First-principles data

r2SCAN + spin-orbit coupling run on trigonal AcZnSnH in P3m1 finished: spin-orbit-induced spin splitting in the valence band = 5 meV, VB spin-splitting coefficient α = 0.27 eV Å, SOC-induced conduction-band spin splitting = 7 meV, SOC-induced spin-splitting parameter α (conduction band) = 0.43 eV Å
r2SCAN run on tetragonal Ca₈P₅Br in I4̄ finished: in-plane (ab) hole effective mass = 0.71 m0, c-axis hole mass mh,c = 1.0 m0
r2SCAN run on ZrTaSi in I4/mmm finished: C11 = 212 GPa, C12 = 179 GPa, C13 = 84.0 GPa, C33 = 337 GPa, C44 = 91.8 GPa, C66 = 159 GPa
r2SCAN run on Ca2AuGe in P4/mmm finished: CIE 1976 lightness = 82, a* value = 4, CIELAB b* (+ yellow, − blue) = 13, C* = 14